First-principles data

the elementary step RhCl(CO)2* + O* ⟶ RhCl(CO)* + CO2* on O-precovered Rh(211) at 7.5 O per nm² (1.07 nm² of surface per periodic cell) was studied in optB88-vdW//rev-vdW-DF2 (remark: the same calculation in rev-vdW-DF2 missed its lab check on clean surfaces' barriers; the barrier may be too high, as the path starts above the reactants' lowest state; the layer rearranges into a higher form than its reference, and a lower one may exist; the clean surface's value is doubtful; the barrier may be too low, as DFT didn't follow the whole path; it binds differently on the clean surface), where its difference in gas-referenced transition-state energy between the covered and clean surfaces (covered − clean) equals 3.15 eV. the reaction Ru(CH2CHCHCH2)(PhEt)* → Ru(CH2CHCHCH2)* + PhEt* on Ru(10-15) precovered with 11.8 H per nm² (1.69 nm² cell, PhEt: ethylbenzene) was studied in optB88-vdW//rev-vdW-DF2 (remark: the same calculation in rev-vdW-DF2 missed its lab check on clean surfaces' barriers; the clean surface's value is doubtful), where its difference in gas-referenced transition-state energy between the covered and clean surfaces (covered − clean) equals 1.67 eV. Within r²SCAN+rVV10//rev-vdW-DF2, SiH3Cl* ⟶ SiH2Cl* + H* on a 19.1 nm⁻² Ir-precovered, Si-terminated IrSi(011) surface (b < a < c) (1.57 nm² of surface per periodic cell) (remark: the same calculation in rev-vdW-DF2 missed its lab check on clean surfaces' barriers; the saddle is mainly another motion than the bond's breaking; the clean surface's value is doubtful) is found to have a difference in gas-referenced transition-state energy between the covered and clean surfaces (covered − clean) of -0.14 eV. the N(CH3)2 dissociation step Al(N(CH3)2)3* → Al(N(CH3)2)2* + N(CH3)2* on Al-terminated RuAl(100), O precoverage 16.1 nm⁻² (1.61 nm² of surface per periodic cell) was studied in r²SCAN+rVV10//rev-vdW-DF2 (remark: the same calculation in rev-vdW-DF2 missed its lab check on clean surfaces' barriers; the surface itself rearranges; counts from the reactant's rearranged layer; the top may be too high, as its layer is in a higher form than the reactant's; may include a further rebuilding of the surface; only an estimate, as no saddle converged), where its difference in gas-referenced transition-state energy between the covered and clean surfaces (covered − clean) equals 0.29 eV. the reaction Mo((CH3)3CN)2Cl2* → Mo((CH3)3CN)Cl2* + (CH3)3CN* on Mo(110) precovered with 9.1 CO per nm² (1.75 nm² of surface per periodic cell) was studied in optB88-vdW//rev-vdW-DF2 (remark: the same calculation in rev-vdW-DF2 missed its lab check on clean surfaces' barriers; the barrier may be far too high, as the path may not begin at the reactant's lowest pose; the surface itself rearranges; the layer rearranges into a higher form than its reference, and a lower one may exist; the clean surface was searched harder than the layer; only an estimate, as no saddle converged), where its difference in gas-referenced transition-state energy between the covered and clean surfaces (covered − clean) equals 4.14 eV. Within RPBE//rev-vdW-DF2, the reaction IrH(CO)4* → Ir(CO)4* + H* on Ir(111) precovered with 7.8 O per nm² (1.03 nm² cell) (remark: the layer rearranges into a higher form than its reference, and a lower one may exist; the clean surface's value is doubtful) is found to have a difference in gas-referenced transition-state energy between the covered and clean surfaces (covered − clean) of 2.46 eV. Within RPBE//rev-vdW-DF2, the reaction Si2Cl6* → 2 SiCl3* on Si-terminated CoSi2(111) precovered with 1.3 iPr-amd per nm² (1.49 nm² cell, iPr-amd: N,N'-diisopropylacetamidinate) (remark: only an estimate, as no saddle converged; the clean surface's cell may differ in width; the clean surface's value is doubtful; it binds differently on the clean surface) is found to have a difference in gas-referenced transition-state energy between the covered and clean surfaces (covered − clean) of 1.28 eV. Within r²SCAN+rVV10//rev-vdW-DF2, the reaction Pt(CH3)2(CO)2* → Pt(CH3)(CO)2* + CH3* on Si-terminated PtSi(011) (axes b < a < c) precovered with 17.7 Pt per nm² (1.58 nm² of surface per periodic cell) (remark: the same calculation in rev-vdW-DF2 missed its lab check on clean surfaces' barriers; the clean surface's value is doubtful) is found to have a difference in gas-referenced transition-state energy between the covered and clean surfaces (covered − clean) of -0.90 eV. the reaction Ni(iPr-amd)2* → Ni(iPr-amd)* + iPr-amd* on Al/Ni-terminated NiAl(110) precovered with 8.5 H per nm² (1.64 nm² cell, iPr-amd: N,N'-diisopropylacetamidinate) was studied in r²SCAN+rVV10//rev-vdW-DF2 (remark: the same calculation in rev-vdW-DF2 missed its lab check on clean surfaces' barriers; the barrier may be far too high, as the path may not begin at the reactant's lowest pose; the surface itself rearranges; the clean surface was searched harder than the layer; DFT didn't follow the whole path; it binds differently on the clean surface), where its difference in gas-referenced transition-state energy between the covered and clean surfaces (covered − clean) equals 1.07 eV. Within rev-vdW-DF2, SiHCl3(a) → SiHCl2(a) + Cl(a) on Si-terminated NbSi2(10-12) predosed to a coverage of 5.2 I atoms/nm² (1.53 nm² of surface per periodic cell) (remark: this method missed its lab check on clean surfaces' barriers; the clean surface's value is doubtful; it binds differently on the clean surface) is found to have a difference in gas-referenced transition-state energy between the covered and clean surfaces (covered − clean) of 1.40 eV. Within r²SCAN+rVV10//rev-vdW-DF2, the reaction H2* + Cl* → HCl* + H* on Ni/Si-terminated NiSi(111) precovered with 6.9 Cl per nm² (1.16 nm² cell) (remark: the same calculation in rev-vdW-DF2 missed its lab check on clean surfaces' barriers) is found to have a difference in gas-referenced transition-state energy between the covered and clean surfaces (covered − clean) of 0.62 eV. SiHCl3* → SiCl3* + H* on the Si-terminated Mo3Si(110) surface with 3.7 PF3/nm² preadsorbed (1.35 nm² of surface per periodic cell) was studied in RPBE//rev-vdW-DF2 (remark: it binds differently on the clean surface; the clean surface's value is doubtful), where its difference in gas-referenced transition-state energy between the covered and clean surfaces (covered − clean) equals 1.09 eV. Within r²SCAN+rVV10//rev-vdW-DF2, the reaction Ti(CH3)2Cp2* → Ti(CH3)2(Cp)* + (Cp)* on Si-terminated C54-TiSi2(111) precovered with 5.5 I per nm² (1.82 nm² of surface per periodic cell) (remark: the same calculation in rev-vdW-DF2 missed its lab check on clean surfaces' barriers; DFT didn't follow the whole path; it binds differently on the clean surface) is found to have a difference in gas-referenced transition-state energy between the covered and clean surfaces (covered − clean) of 0.25 eV. Within RPBE//rev-vdW-DF2, the reaction Si2H6* → SiH3SiH2* + H* on Si-terminated tetragonal MoSi2(112) precovered with 1.8 C6H6 per nm² (1.65 nm² cell) (remark: DFT didn't follow the whole path; the clean surface's cell may differ in width; it binds differently on the clean surface) is found to have a difference in gas-referenced transition-state energy between the covered and clean surfaces (covered − clean) of 0.13 eV. the reaction SiH4* → SiH3* + H* on Si-terminated TaSi2(10-12) precovered with 6.5 I per nm² (1.53 nm² cell) was studied in r²SCAN+rVV10//rev-vdW-DF2 (remark: the same calculation in rev-vdW-DF2 missed its lab check on clean surfaces' barriers; the barrier may be far too high, as the path may not begin at the reactant's lowest pose; the surface itself rearranges; the layer rearranges into a higher form than its reference, and a lower one may exist; the search may have missed a lower arrangement of the layer; getting through the layer probably has a higher barrier; it binds differently on the clean surface), where its difference in gas-referenced transition-state energy between the covered and clean surfaces (covered − clean) equals 1.65 eV.